amorphous phase of In-Ga-Zn-O with 1:3:2 cation stoichiometry, Zn atom (bonded to 4 O; 2.58 Å from the defect) at an O vacancy holding one H (charge +1; as H on metal; the missing O was bonded to 1 In, 1 Ga and 2 Zn; nearest metals Ga at 1.8 Å, Zn at 1.9 Å, In at 2.4 Å, Zn at 2.6 Å and Ga at 3.6 Å) / LAK on r2SCAN geometries (remark: such values missed their lab check; a learned potential made the glass) / QCC C_Q for Zn-67 26.5 MHz
PBr⁻ formation by electron attachment to gas-phase PBr2 with loss of a neutral bromine atom / ωB97M-V//ωB97X-D3(BJ) (remark: not checked against measurements) / minimum energy thermochemically required for the reaction at 0 K 1.36 eV
the gas-phase dissociative electron attachment e⁻ + Mo(iPrCp)H → Mo(iPrCp)⁻ + H / ωB97M-V//ωB97X-D3(BJ) (remark: not checked against measurements; a ground state's spin is unsure) / minimum energy thermochemically required for the reaction at 0 K 2.23 eV
single Sn atom on unsupported 1H-phase MoSe2 monolayer with a Mo vacancy and three of the Se atoms bonded to it also missing, cut from the upper face, relaxed adsorption geometry, approach from above / r2SCAN+rVV10 / atoms-in-molecules (AIM) charge on Sn 0.51 e / Hirshfeld magnetic moment of Sn 0.19 μB / total magnetic moment 2 μB / distance of closest approach between Sn and Mo atoms 2.89 Å
calcium-doped tetragonal Hf0.5Zr0.5O2 (space group P42/nmc) with Ca on 3.12% of its cation sites and compensating vacancies on 1.56% of its O sites, fully relaxed, single Zr16Hf15CaO63 SQS / DFT-HSE06 (remark: not checked against measurements) / tr(ε∞)/3 4.54
second transition state in the aqueous cleavage of the Hf-N bond of Hf(NH2)3-NHHf(NH2)3 (a cluster model of a nitrogen-rich nitride of Hf) by F⁻, 3 further explicit waters, etchant at 1 mol/L, a path on which the metal first binds the new group; at this point: Hf-N breaks / ωB97M-V/SMD//B3LYP-D4 / Wiberg bond order (WBO) of the hafnium–nitrogen bond to the leaving group 0.11 / central Hf atomic charge (IAO) 1.58 e / IAO partial charge of the leaving nitrogen atom -1.01 e
WF6 adsorbed on bare α-MoO3(010), coverage 0.77 per nm², intact / ωB97M-V//r2SCAN+rVV10 (remark: not checked against measurements) / electronic adsorption energy ΔE_ads, exothermic negative -0.38 eV
tetragonal Al3V (I4/mmm), (103) facet, outer planes as cut: Al/Al/Al/V at depths of 0.0/0.6/1.1/1.7 Å, axes: 3.8 × 3.8 × 8.3 Å / rev-vdW-DF2 (remark: not checked against measurements) / electron work function 4.0 eV
MoN(CO)* on Mo(110) / optB88-vdW//rev-vdW-DF2 (remark: the same calculation in rev-vdW-DF2 missed its lab check) / ΔEf (vs. Mo(s), CH4(g), H2O(g), NH3(g), H2(g)) 0.14 eV
Al(CH3CH(CH2)CH3)Cp* → Al(CH3CH(CH2)CH3)* + Cp* on Al/Ni-terminated NiAl(110) (* = adsorbed) / rev-vdW-DF2 (remark: the saddle is mainly another motion than the bond's breaking) / breaking Al-C bond distance at the TS 3.02 Å / ν_imag of the transition state (magnitude, slab frozen) 63 cm-1 / net charge on the adsorbate at the saddle point (Bader partitioning) 0.15 e / zero-point vibrational energy correction to the forward reaction barrier -0.02 eV
orthorhombic NiHfSi (Pnma), r²SCAN geometry, b < a < c setting / r2SCAN + spin-orbit coupling + Boltzmann transport with a constant relaxation time (remark: the same calculation in r2SCAN missed its lab check on Hall coefficients for a constant mean free path; a component's sign depends on the scattering that is assumed) / low-field ordinary Hall constant at 295 K for a field applied along the a direction (positive if hole-like) -145 ×10⁻¹⁰ m³/C / ordinary Hall coefficient for B ∥ b and ωcτ ≪ 1 at 295 K (RH < 0 for electrons) 36.6 ×10⁻¹⁰ m³/C / normal Hall coefficient at 295 K in a weak magnetic field parallel to c (negative for n-type conduction) 100 ×10⁻¹⁰ m³/C / ordinary Hall coefficient R0 in the weak-field limit at 295 K, averaged over directions (negative for electron-like carriers) -2.53 ×10⁻¹⁰ m³/C
TiSi2 (Fddd), C54 structure, axes b < a < c, in tension along [101], other stresses relaxed / DFT-r2SCAN / energy relative to the unstrained structure at 1% tensile strain 1.0 meV atom⁻¹ / energy relative to the unstrained structure at 2.5% tensile strain 5.9 meV atom⁻¹ / energy relative to the unstrained structure at 5% tensile strain 23.1 meV atom⁻¹ / energy relative to the unstrained structure at 7.5% tensile strain 50.5 meV atom⁻¹ / energy relative to the unstrained structure at 10% tensile strain 86.6 meV atom⁻¹ / energy relative to the unstrained structure at 12.5% tensile strain 129.1 meV atom⁻¹